orthorhombic Cl3FRb2V (space group Immm)
functional: r²SCAN+U+rVV10
shortest V–F bond length: 2.09 Å
shortest V–Cl bond length: 2.51 Å
shortest Rb–Cl bond length: 3.19 Å

rhombohedral AuCs2Pd2 (space group R-3m)
functional: r²SCAN+rVV10
shortest Pd–Au bond length: 2.70 Å
shortest Cs–Pd bond length: 3.05 Å

NbPdCu2 (space group Pmmn)
functional: r2SCAN
shortest Pd–Cu bond length: 2.61 Å
shortest Nb–Cu bond length: 2.66 Å

tetragonal Fe8Mn4Y (space group I4/mmm)
functional: r2SCAN
closest Mn–Mn contact distance: 2.35 Å
closest Fe–Fe contact distance: 2.41 Å
shortest Mn–Fe bond length: 2.47 Å
shortest Y–Fe bond length: 3.11 Å